Compound; Space group; Case; Functional; Remark; Result
clean ruthenium (0001) surface; -; "reaction Ru(cymene)(chd) → Ru(cymene)* + chd* (Ru(cymene)(chd) = (1,3-cyclohexadiene)(p-cymene)ruthenium) at a full inhibitor layer of aniline (bound by aniline → C6H6N* + ½ H2; 1.9 per nm²), 1.57 nm² periodic slab, gas held at 10 Pa"; transition-state theory on optB88-vdW//r²SCAN+rVV10; "not checked against measurements; a spectator ligand has slipped on or left its metal; from a constrained structure, not a true saddle; its electronic state is in doubt; with estimated vibrations"; log10(k/s⁻¹) from the adsorbed state at 250 °C -9.6
silicon carbide (SiC); P6₃mc, #186; V_Si defect at the basal 90° Shockley partial dislocation with Si core, 4H polytype, Burgers vector 1/3⟨1-100⟩, line along ⟨11-20⟩, glide plane (0001), core structure: glide set, with the double-period reconstruction, one defect per 12.3 Å of line; HSE06 on r²SCAN geometries; "the same calculation in r2SCAN missed its lab check in Si; a neighbour fills the vacancy at the core or in the bulk"; "defect–dislocation interaction energy at defect charge q = +1, with attraction counted as positive 3.35 eV; defect–dislocation interaction energy at defect charge q = +2, with attraction counted as positive 3.18 eV; defect–dislocation interaction energy at defect charge q = -1, with attraction counted as positive 3.71 eV; defect–dislocation interaction energy at defect charge q = -2, with attraction counted as positive 3.72 eV"
the reaction Al(C2H5)2(dmap)* → Al(C2H5)(dmap)* + C2H5* on Al/Ni-terminated NiAl(110); -; dmap: 1-dimethylamino-2-propoxide; harmonic transition-state theory on r²SCAN+rVV10//rev-vdW-DF2; the same calculation in rev-vdW-DF2 missed its lab check on barriers; "log10 of the forward rate constant in s⁻¹ at 200 °C 9.5; log10 of the forward rate constant in s⁻¹ at 300 °C 10.1; log10 of the forward rate constant in s⁻¹ at 400 °C 10.4; log10 of the backward rate constant in site⁻¹ s⁻¹ at 300 °C and unit coverages 9.1; log10 of the reactive sticking probability at 300 °C 0.0"
bare RuAl(110); -; "surface Ru atom (bonded to 2 H, 6 Al and 4 Ru; 0.1 Å above the adsorbate-free surface's top heavy atom) beside intact adsorbed H2, coverage 1.00 per nm²"; r²SCAN ΔSCF on r²SCAN+rVV10 geometries; "its lab check passed, but had no case like this; partly dissociated, with a bond stretched by over 18%; its calibration, in a metal, may not carry over"; Ru 3d5/2 binding energy (referenced to the Fermi level, calibrated to one measured line) 279.03 eV
hydroxylated monoclinic HfO2(-111), with 2.3 terminal OH and 2.3 bridging OH per nm²; -; "C atom (bonded to H, 2 C and Mg; one of 5 alike) of intact adsorbed MgCp2, coverage 0.76 per nm²"; HSE06 ΔSCF on r²SCAN+rVV10 geometries; "not checked against measurements; partly dissociated, with a bond stretched by over 18%"; ΔEB(C 1s) relative to C bound to H, 2 C and Mg in the free Mg(C5H5)2 molecule -1.45 eV
interstitial Cl in amorphous In-Ga-Zn-O with an In:Ga:Zn atomic ratio of 2:1:1; -; site with chloride when q = -1, Cl–In bond lengths 2.58 and 2.65 Å, n-type limit with EF at the CBM, vs. 1/2 Cl₂; r²SCAN; "a learned potential made the glass; not checked against measurements; one site in one model"; E_f (q = -1) -1.80 eV
IGZO (InGaZnO₄); P2/m, #10; oxygen self-interstitial neighboring a tungsten-for-indium substitution, Ga and Zn ordered in rows, charge +3, C1 symmetry, local vibrational mode: the only one found about its light atoms, mainly a stretch of O-O; r²SCAN; further local modes may be missing; "mode kinetic energy fraction on the defect O 0.57; squared amplitude of the normalized mass-weighted eigenvector on one O atom at a distance of 1.43 Å from the defect O 0.42"
tungsten disilicide (WSi₂); I4/mmm, #139; freestanding [110]-oriented nanowire, 0.48 nm in diameter,, 6 atoms per unit cell, composition W₂Si₄, T = 300 K, transport along the wire axis; r²SCAN; "not checked against measurements; partly reconstructed from the ideal cut; magnetic here, unlike the bulk, perhaps spuriously; another spin state competes"; "ballistic conductance Gb 1.67 G₀; ballistic conductance per unit cross-sectional area 0.729 ×10¹⁵ S/m²; conductance per unit cross section relative to bulk in the ballistic limit 5.56; bulk-normalized conductivity (CRTA, same τ as bulk) 5.65; percentage of ballistic conductance from the spin channel that dominates transport 90 %"
gas-phase dissociation SiMe(NHMe) → SiMe + NHMe; -; -; CCSD(T)//ωB97X-D3(BJ); not checked against measurements; bond strength (BDE, 0 K) 4.32 eV
interstitial Mg in organosilicate glass (SiCOH) with a CH3/Si ratio of 2/3; -; in charge state +2, EF = (E_VBM + E_CBM)/2, averaged over the most favourable site per cell; HSE06 on r²SCAN geometries; "not checked against measurements; the glass is a bond-switching model"; solution energy referenced to the isolated Mg atom -1.44 eV
gaseous WMe5; -; name: pentamethyltungsten; B2GP-PLYP-D3(BJ)//ωB97X-D3(BJ); not checked against measurements; "first vertical ionization energy 6.59 eV; adiabatic ionization energy 6.46 eV; EA_vert 0.03 eV; electron affinity E(optimized neutral) − E(optimized anion) 0.81 eV; E(neutral) − E(anion) at the anion's equilibrium geometry 1.57 eV"
ordered In₀.₁₂₅Al₀.₈₇₅N; Cm, #8; iron interstitial, alloy with an ordered atomic arrangement; DD-RSH-CAM; "a lower state may be missing; this method missed its lab check"; "upper limit of the stable charge-state range 3 e; lowest charge state that is stable 0.00 e"
an interstitial N2 molecule in amorphous Ga-Zn oxide (Ga:Zn = 1:1); -; at a site beside a void where it rests at charge 0 as an N2 molecule, with N bonded to no metal, and N bonded to no metal, Fermi level at the conduction band minimum, against N2 gas; HSE06 (relaxed in HSE06); "a learned potential made the glass; not checked against measurements; without dispersion; one site in one model"; E_f (q = 0) 1.44 eV
Mo(OH)⁺ + F + 2e⁻ channel in electron ionization of gaseous MoF(OH); -; -; r²SCAN-D4//ωB97X-D3(BJ); not checked against measurements; thermochemical reaction threshold ΔE(0 K) 13.15 eV
thermal atomic layer deposition of Rh on the (211) face of rhodium from (η4-buta-1,3-diene)(η5-cyclopentadienyl)rhodium(I) and then H₂; -; doses: 10 Pa for 2 s then 100 Pa for 10 s, with 5 s purges; a mean-field microkinetic model on r²SCAN+rVV10//rev-vdW-DF2 (worse than guessing on published processes); "this model missed its lab check; every site acts as a step edge in the model; the precursor already loosens a ligand as it lands; the model has no sink for the precursor's carbon, so any that stays limits growth; no sign that the precursor is stable; the slab's lower magnetic state isn't used; the window has gaps"; maximum deposition temperature within the ALD window, scanned from 50 to 400 °C 400 °C
wurtzite GaN co-doped with Mg (8.33% of cation sites) and Sn (8.33% of cation sites); -; no applied stress, one SQS realization with cell contents Ga₄₀Mg₄Sn₄N₄₈; r²SCAN+rVV10; this method missed its lab check; "high-frequency dielectric constant perpendicular to the c axis 5.55; extraordinary component of the high-frequency dielectric tensor, E ∥ c 5.75"